clean a-Al<sub>2</sub>O<sub>3</sub> slab, surface Al atom (bonded to 3 O, and to C of the adsorbate; 0.1 Å below the adsorbate-free surface's top heavy atom) beside intact adsorbed AlMe3, adsorption density 0.90 nm⁻²; r²SCAN+rVV10 (remark: one small patch, and a learned potential made the glass; at best metastable, as a reacted form is lower); minimum Al–O bond length 1.70 Å; max. Al-O bond distance 1.79 Å; Al–C(ads) bond length 2.05 Å